First-principles data

| Compound | Space group | System | Theory | Distance between the film's outermost nuclei other than H [Å] | Shortest distance between two atoms other than H [Å] |
|---|---|---|---|---|---|
| Si2GeSn | Fmm2 | (010) surface, 9.7 Å film, hydrogen-capped | DFT (r2SCAN) | 8.381 | 2.389 |
| ordered Si0.5Sn0.5 | P4322 | (001) face, 8.9 Å thick hydrogen-passivated film | hybrid DFT (HSE06) | 7.600 | 2.347 |
| ordered Ge0.75Si0.25 | Pmc21 | (010) face, 20.6 Å thick hydrogen-passivated film | hybrid DFT (HSE06) | 18.14 | 2.392 |
| ordered Ge0.25Si0.75 | I-42d | (110) face, 15.5 Å thick hydrogen-passivated film | hybrid DFT (HSE06) | 13.60 | 2.340 |
| ordered Si0.5Ge0.5 | P4122 | (001) face, 9.7 Å thick hydrogen-passivated film | DFT-PBEsol | 8.315 | 2.331 |
| ordered Ge0.8Si0.2 | C2/m | (100) face, 11.5 Å thick hydrogen-passivated film | DFT (r2SCAN) | 10.29 | 2.350 |
| 4H-germanium | - | (10-11) face, 7.6 Å thick hydrogen-passivated film | DFT-PBEsol | 7.243 | 2.435 |
| Ge2Si | P-3m1 | (10-10) face, 6.8 Å thick hydrogen-passivated film | hybrid DFT (HSE06) | 5.700 | 2.347 |
| ordered Sn0.5Ge0.5 | P63mc | (10-10) face, 11.2 Å thick hydrogen-passivated film | DFT (r2SCAN) | 8.632 | 2.632 |
| ordered Sn0.5Ge0.25Si0.25 | P21/m | (010) face, 8.6 Å thick hydrogen-passivated film | hybrid DFT (HSE06) | 6.399 | 2.387 |
| Ge2Si3 | C2/c | (110) surface, 9.3 Å film, hydrogen-capped | hybrid DFT (HSE06) | 8.693 | 2.337 |
| SnGe5 | P21/m | (010) face, 4.1 Å thick hydrogen-passivated film | DFT (r2SCAN) | 2.260 | 2.422 |